We ran DFT-r2SCAN on Mg₂Ir₂Si (magnesium iridium silicide) [C2/c] and found that its absolute value of the nuclear quadrupole coupling constant of iridium is 702 MHz and its highest Ir NQR frequency is 355 MHz.